Q: What does DFT-HSE06 give for CaBiCr2O6 (Pmn21)?
A: The computed minimum direct energy gap is 0.35 eV.

Task: estimate the DFT-HSE06 result for C6H10Cu2N20 (P2_1/c, monoclinic).
Answer: computed minimum direct energy gap 2.65 eV

Task: estimate the DFT-HSE06 result for KRb2AsBr6 (Fm-3m, cubic).
Answer: computed minimum direct energy gap 3.69 eV and computed band gap in the presence of spin-orbit coupling 3.62 eV

Q: What does DFT-HSE06 give for CrCa2N2 (C2/m, monoclinic)?
A: The computed minimum direct energy gap is 0.82 eV.